{"formula": "Sr3YRhO6 (strontium yttrium rhodium oxide)", "sg": "R-3c", "xc": "r²SCAN", "mean Bader charge on strontium atoms [e]": 1.58, "mean Bader charge on yttrium atoms [e]": 2.09, "mean Bader charge on rhodium atoms [e]": 1.18, "mean Bader charge on oxygen atoms [e]": -1.34}
{"formula": "CrK2H2F8", "sg": "P2_1/c", "xc": "r²SCAN+U", "K-site Vzz [×10²¹ V/m²]": -0.91, "EFG asymmetry parameter η at the K site": 0.49, "magnitude of the K quadrupole coupling constant [MHz]": 1.33, "frequency of the uppermost K NQR line [MHz]": 0.692, "Cr-site Vzz [×10²¹ V/m²]": -7.56, "EFG asymmetry parameter η at the Cr site": 0.09}